trigonal Mg2SiO4 in No. 164, self-trapped electron
functional: DFT (r2SCAN)
remark: no self-trapped carrier was found
stabilisation energy of the self-trapped state: 0.00 eV

cubic ordered In0.75Al0.25Sb in No. 215, self-trapped electron
functional: r2SCAN+rVV10
remark: no self-trapped carrier was found
stabilisation energy of the self-trapped state: 0.00 eV

C28H22N2O18Sm2 in P-1, self-trapped hole
functional: r2SCAN+rVV10
stabilisation energy of the self-trapped state: 0.22 eV
energy level above the valence band maximum: 0.56 eV
lattice distortion energy: 0.34 eV

orthorhombic AgPS in No. 62, self-trapped hole
functional: DFT (r2SCAN)
remark: no self-trapped carrier was found
stabilisation energy of the self-trapped state: 0.00 eV

monoclinic Ge2P2S6 in No. 7, self-trapped hole
functional: r2SCAN+rVV10
stabilisation energy of the self-trapped state: 0.23 eV
energy level above the valence band maximum: 0.96 eV
lattice distortion energy: 0.73 eV

tetragonal Pb4ZrTi3O12 in No. 107, self-trapped electron
functional: DFT (r2SCAN)
stabilisation energy of the self-trapped state: 0.26 eV
depth of the level below the bottom of the conduction band: 0.86 eV
lattice distortion energy: 0.60 eV

half-Heusler NbRuSb, self-trapped hole
functional: DFT (r2SCAN)
remark: no self-trapped carrier was found
stabilisation energy of the self-trapped state: 0.00 eV

pseudowollastonite-type BaGeO3, self-trapped hole
functional: DFT (r2SCAN)
stabilisation energy of the self-trapped state: 0.85 eV
energy level above the valence band maximum: 2.07 eV
lattice distortion energy: 1.22 eV
hopping activation energy E_a: 0.35 eV

monoclinic Cs3Y(PO4)2 in No. 4, self-trapped hole
functional: DFT (r2SCAN)
stabilisation energy of the self-trapped state: 1.05 eV
energy level above the valence band maximum: 2.38 eV
lattice distortion energy: 1.33 eV
hopping activation energy E_a: 0.45 eV

Ba5Ta4O15 in P-3m1, self-trapped electron
functional: DFT (r2SCAN)
stabilisation energy of the self-trapped state: 0.23 eV
depth of the level below the bottom of the conduction band: 0.74 eV
lattice distortion energy: 0.51 eV

X1-Lu2SiO5, self-trapped electron
functional: DFT (r2SCAN)
stabilisation energy of the self-trapped state: 0.15 eV
depth of the level below the bottom of the conduction band: 1.52 eV
lattice distortion energy: 1.37 eV
hopping activation energy E_a: 0.10 eV

orthorhombic Pb3ZrTi2O9 in No. 25, self-trapped hole
functional: DFT (r2SCAN)
remark: no self-trapped carrier was found
stabilisation energy of the self-trapped state: 0.00 eV

monoclinic Sn(SeO3)2 in No. 14, self-trapped electron
functional: DFT (r2SCAN)
stabilisation energy of the self-trapped state: 0.60 eV
depth of the level below the bottom of the conduction band: 3.10 eV
lattice distortion energy: 2.50 eV

cerussite (PbCO3) in No. 62, self-trapped hole
functional: DFT (r2SCAN)
stabilisation energy of the self-trapped state: 0.83 eV
energy level above the valence band maximum: 1.98 eV
lattice distortion energy: 1.13 eV
hopping activation energy E_a: 0.33 eV

HfS2 in Fd-3m, self-trapped electron
functional: DFT (r2SCAN)
remark: no self-trapped carrier was found
stabilisation energy of the self-trapped state: 0.00 eV

triclinic Na2HfSi2O7 in No. 2, self-trapped hole
functional: DFT (r2SCAN)
stabilisation energy of the self-trapped state: 1.02 eV
energy level above the valence band maximum: 2.69 eV
lattice distortion energy: 1.67 eV
hopping activation energy E_a: 0.51 eV

chalcopyrite AgInSe2 in I-42d, self-trapped electron
functional: r2SCAN+rVV10
remark: no self-trapped carrier was found
stabilisation energy of the self-trapped state: 0.00 eV

orthorhombic Ca3VN3 in No. 63, self-trapped electron
functional: DFT (r2SCAN)
remark: no self-trapped carrier was found
stabilisation energy of the self-trapped state: 0.00 eV

triclinic C22H12N4 in No. 2, self-trapped electron
functional: r2SCAN+rVV10
remark: the carrier may be free
stabilisation energy of the self-trapped state: 0.07 eV

triclinic Bi6Ti3TeO18 in No. 1, self-trapped electron
functional: DFT (r2SCAN)
stabilisation energy of the self-trapped state: 0.41 eV
depth of the level below the bottom of the conduction band: 1.48 eV
lattice distortion energy: 1.07 eV
hopping activation energy E_a: 0.41 eV

cubic TaRuAs in No. 216, self-trapped electron
functional: DFT (r2SCAN)
remark: no self-trapped carrier was found
stabilisation energy of the self-trapped state: 0.00 eV

trigonal GaGeO3 in No. 162, self-trapped electron
functional: DFT (r2SCAN)
remark: no self-trapped carrier was found
stabilisation energy of the self-trapped state: 0.00 eV

orthorhombic Sr2ScGaS5 in No. 36, self-trapped electron
functional: DFT (r2SCAN)
remark: no self-trapped carrier was found
stabilisation energy of the self-trapped state: 0.00 eV

orthorhombic ZnSeO3 in No. 62, self-trapped electron
functional: DFT (r2SCAN)
stabilisation energy of the self-trapped state: 1.12 eV
depth of the level below the bottom of the conduction band: 3.33 eV
lattice distortion energy: 2.21 eV
hopping activation energy E_a: 1.01 eV

Ag6W3O8(TeO3)4 in C2/c, self-trapped electron
functional: DFT (r2SCAN)
stabilisation energy of the self-trapped state: 0.75 eV
depth of the level below the bottom of the conduction band: 2.28 eV
lattice distortion energy: 1.53 eV
hopping activation energy E_a: 0.30 eV

hexagonal CsCdBr3, self-trapped electron
functional: r2SCAN+rVV10
stabilisation energy of the self-trapped state: 0.41 eV
depth of the level below the bottom of the conduction band: 1.56 eV
lattice distortion energy: 1.15 eV
hopping activation energy E_a: 0.20 eV

orthorhombic Cd2ZnSe3 in No. 44, self-trapped hole
functional: r2SCAN+rVV10
remark: no self-trapped carrier was found
stabilisation energy of the self-trapped state: 0.00 eV

monoclinic Y(SeO3)F in No. 11, self-trapped electron
functional: DFT (r2SCAN)
stabilisation energy of the self-trapped state: 1.41 eV
depth of the level below the bottom of the conduction band: 3.78 eV
lattice distortion energy: 2.37 eV
hopping activation energy E_a: 0.76 eV

tetragonal Cu2MgSiS4 in No. 121, self-trapped electron
functional: DFT (r2SCAN)
remark: no self-trapped carrier was found
stabilisation energy of the self-trapped state: 0.00 eV

cubic ordered GaAs0.875P0.125 in No. 216, self-trapped electron
functional: DFT (r2SCAN)
remark: no self-trapped carrier was found
stabilisation energy of the self-trapped state: 0.00 eV

tetragonal PbTiO3, self-trapped hole
functional: DFT (r2SCAN)
remark: no self-trapped carrier was found
stabilisation energy of the self-trapped state: 0.00 eV

monoclinic RbLiMoO4 in No. 9, self-trapped hole
functional: DFT (r2SCAN)
stabilisation energy of the self-trapped state: 0.73 eV
energy level above the valence band maximum: 1.71 eV
lattice distortion energy: 0.98 eV